First-principles data

[LDA] KLaTi2O6 in P4/mmm, no. 123: unit cell dimension a = 3.851 Å, unit-cell edge length c = 7.748 Å
[PBEsol] 3R-MoS2: CBM effective mass = 0.59 m_0 [expt.: MoS2 (P63/mmc): electron mass = 0.85 m_e (approximate, electron-doped surface layer, density of order 1e13 cm-2, ARPES)]
[r2SCAN] Pb3SnO4 in Pmm2, sheet, 2 layers (remark: doubtful): VBM depth below vacuum = 4.96 eV
[rev-vdW-DF2] alpha-GeSe, free-standing 2D crystal, 1-layer: cleavage energy Ecl = 0.48 J m-2